First-principles data

We ran r²SCAN+rVV10 on rhombohedral Na3CaY3Te7 (R3m) and found that its net magnetization is 0.00 μB/atom.

When hexagonal Nb3Mn3BeSi2 (P-62m) is calculated with DFT-r2SCAN, the net magnetization is 0.90 μB/atom.

We ran DFT-r2SCAN on CuAlSn2 (P-1) and found that its net magnetization is 0.00 μB/atom.

When hexagonal BaCO3 (P-62m) is calculated with DFT-r2SCAN, the net magnetization is 0.00 μB/atom.

We ran r²SCAN+rVV10 on rhombohedral Sc4As3 (R-3m) and found that its net magnetization is 0.00 μB/atom.

We ran r²SCAN+rVV10 on rhombohedral BeGaSiP3 (R3m) and found that its net magnetization is 0.00 μB/atom.

When tetragonal FePd5As (P4/mmm) is calculated with DFT-r2SCAN, the net magnetization is 0.00 μB/atom.

We ran DFT-r2SCAN on BaPtI4 (I4/mcm) and found that its net magnetization is 0.00 μB/atom.

We ran r²SCAN+U on triclinic Ag2HfVO5 (P-1) and found that its net magnetization is 0.00 μB/atom.

When VSbF8 (P21) is calculated with r²SCAN+rVV10, the net magnetization is 0.00 μB/atom.

We ran DFT-HSE06 on NaBaTaReO6 (P63mc) and found that its net magnetization is 0.00 μB/atom.

We ran DFT-r2SCAN on tetragonal Ta4WFe (P4/mmm) and found that its net magnetization is 0.00 μB/atom.

When trigonal MgNiGe3As4 (P3m1) is calculated with r²SCAN+rVV10 (remark: the magnetic order is undecided), the net magnetization is 0.01 μB/atom.

We ran DFT-r2SCAN on orthorhombic V3BC2 (Pmma) and found that its net magnetization is 0.00 μB/atom.

We ran DFT-r2SCAN on trigonal CuZrS2 (P3m1) and found that its net magnetization is 0.00 μB/atom.

We ran r²SCAN+rVV10 on monoclinic Zr2TiO6 (P2_1/c) and found that its net magnetization is 0.00 μB/atom.

We ran DFT-r2SCAN on cubic Zn2RhIr3S8 (P-43m) and found that its net magnetization is 0.00 μB/atom.

We ran DFT-r2SCAN on monoclinic Ba2InF7 (P2_1/c) and found that its net magnetization is 0.00 μB/atom.

When orthorhombic NH4CuF3 (Fdd2) is calculated with r²SCAN+U, the net magnetization is 0.00 μB/atom.

We ran DFT-r2SCAN on monoclinic Au2GeMoO6 (P2_1/m) and found that its net magnetization is 0.00 μB/atom.

We ran DFT-r2SCAN on monoclinic Na2NiSiO4 (P2/m) and found that its net magnetization is 0.00 μB/atom.

When monoclinic Nb2FeCo (P2/c) is calculated with DFT-r2SCAN (remark: the magnetic order is undecided), the net magnetization is 1.17 μB/atom.

We ran r²SCAN+rVV10 on AgZnBSe3 (I212121) and found that its net magnetization is 0.00 μB/atom.

When Gd2IrO5 (Pnma) is calculated with DFT-r2SCAN, the net magnetization is 0.00 μB/atom.